First-principles data

Sc2NiIn2Sn4 in Cmmm was studied in LDA, where its density of states within about 0.2 eV of the Fermi energy equals 0.543 states/eV per atom. Within r2SCAN, the (010) Ti6WAl5 surface in Cmmm (film thickness 6.2 Å) is found to have a density of states within about 0.2 eV of the Fermi energy of 1.320 states/eV per atom. Within AM05, HfTaW2Si2 in Fmm2 is found to have a density of states within about 0.2 eV of the Fermi energy of 0.723 states/eV per atom. Within MS-B86bl, the (110) TiAgAl2 surface in P4mm (film thickness 8.4 Å) is found to have a density of states within about 0.2 eV of the Fermi energy of 0.604 states/eV per atom. Within r²SCAN+SOC, the (100) surface of TaWN in P4/nmm (7.7 Å film) (remark: doubtful) is found to have a density of states within about 0.2 eV of the Fermi energy of 0.554 states/eV per atom. Within PBEsol, the (001) Sr4Au2N surface in I4/mmm (film thickness 15.7 Å) (remark: doubtful) is found to have a density of states within about 0.2 eV of the Fermi energy of 0.505 states/eV per atom. Within HSE06, a (010)-cut slab of Au6Ag5Sn (t_film ≈ 9 Å, surface ∥ parent {11-20}_hex, Li replacing the outermost Ag) is found to have a density of states within about 0.2 eV of the Fermi energy of 0.290 states/eV per atom. Within HSE06, the (001) PtAu5Cu6 surface in Immm (film thickness 17.7 Å) is found to have a density of states within about 0.2 eV of the Fermi energy of 0.210 states/eV per atom. A (0001)-cut slab of Ca4Pt2Pd (~8 Å thick, indexed on the ordered crystal's axes) was studied in mBEEF, where its density of states within about 0.2 eV of the Fermi energy equals 0.344 states/eV per atom. The (100) surface of Hf2Zr2CN in Cmmm (11.3 Å film) was studied in GAM, where its density of states within about 0.2 eV of the Fermi energy equals 0.703 states/eV per atom. Within r2SCAN, Fe5Ir4 in I4/mmm is found to have a density of states within about 0.2 eV of the Fermi energy of 0.895 states/eV per atom, a spin polarisation in the vicinity of the Fermi level of -1.26 % and a maximum local spin moment of 3.046 Bohr magnetons. A (110)-cut slab of RuPdGa2 (with a thickness of about 9 Å) was studied in r2SCAN, where its density of states within about 0.2 eV of the Fermi energy equals 0.433 states/eV per atom. the (110) Zn3In surface in Cmcm (film thickness 9.7 Å) was studied in LDA (remark: doubtful), where its density of states within about 0.2 eV of the Fermi energy equals 0.361 states/eV per atom. Within PBEsol, the (100) Ni2GaGe2 surface in Pmmn (film thickness 6.0 Å) is found to have a density of states within about 0.2 eV of the Fermi energy of 0.452 states/eV per atom. Within HSE06, a (100)-cut slab of LaSnO (~10 Å thick, indexed on the ordered crystal's axes) (remark: doubtful) is found to have a density of states within about 0.2 eV of the Fermi energy of 0.178 states/eV per atom. KLiHgF6 in P312 was studied in mBEEF, where its density of states within about 0.2 eV of the Fermi energy equals 1.133 states/eV per atom. BaNi3 in R-3m was studied in LDA, where its density of states within about 0.2 eV of the Fermi energy equals 1.088 states/eV per atom and its average vF equals 2.364 10⁵ m/s. Within PBEsol, the (010) Pt5Cu surface in Cmmm (film thickness 11.6 Å) is found to have a density of states within about 0.2 eV of the Fermi energy of 1.119 states/eV per atom. Within r2SCAN, the (0001) Sc6Sn2O surface in P-3m1 (film thickness 15.3 Å) is found to have a density of states within about 0.2 eV of the Fermi energy of 1.185 states/eV per atom. Sc6In2N in Fm-3m was studied in HSE06, where its density of states within about 0.2 eV of the Fermi energy equals 0.826 states/eV per atom. Within r2SCAN, the (010) SrPdNiGa5 surface in Imm2 (film thickness 7.1 Å) is found to have a density of states within about 0.2 eV of the Fermi energy of 0.500 states/eV per atom. the (110) MgHfPt2Bi2 surface in I-42d (film thickness 6.8 Å) was studied in r2SCAN, where its density of states within about 0.2 eV of the Fermi energy equals 0.312 states/eV per atom. A (100) film of SrScP (about 10 Å thick (on the ordered crystal's own axes), with Sn for the outermost Sc) was studied in PBEsol, where its density of states within about 0.2 eV of the Fermi energy equals 0.876 states/eV per atom. the (10-10) Hf2NiAsP surface in P6_3/mmc (film thickness 6.5 Å) was studied in HISS, where its density of states within about 0.2 eV of the Fermi energy equals 0.193 states/eV per atom. TiRu2Ni3Al4 in P4mm was studied in HSE06, where its density of states within about 0.2 eV of the Fermi energy equals 0.302 states/eV per atom. the (110) ordered Hf0.5Zr0.5Ga surface in I4_1md (film thickness 8.1 Å) was studied in PBEsol, where its density of states within about 0.2 eV of the Fermi energy equals 0.875 states/eV per atom. Within r²SCAN+SOC, the (101) Zr2TiZn3 surface in P4/mmm (film thickness 9.2 Å) is found to have a density of states within about 0.2 eV of the Fermi energy of 0.972 states/eV per atom. Within PBEsol, the (010) Ti2NbSn surface in Cmcm (film thickness 9.6 Å) is found to have a density of states within about 0.2 eV of the Fermi energy of 1.245 states/eV per atom. The (10-10) surface of Pd3AgCu2 in P-3m1 (9.4 Å film) was studied in LDA, where its density of states within about 0.2 eV of the Fermi energy equals 0.590 states/eV per atom. Within HISS, the (110) surface of MgY2Sc in P4mm (14.9 Å film) is found to have a density of states within about 0.2 eV of the Fermi energy of 0.996 states/eV per atom. Within r2SCAN, the (101) Rh5Zn surface in P4/mmm (film thickness 5.2 Å) is found to have a density of states within about 0.2 eV of the Fermi energy of 1.515 states/eV per atom. Within vdW-DF3-opt1, the (101) surface of TiBi4 in P4/mcc (8.9 Å film) (remark: doubtful: the average over energy may be far from the value at the Fermi level itself, and can even change the other way) is found to have a density of states within about 0.2 eV of the Fermi energy of 0.593 states/eV per atom.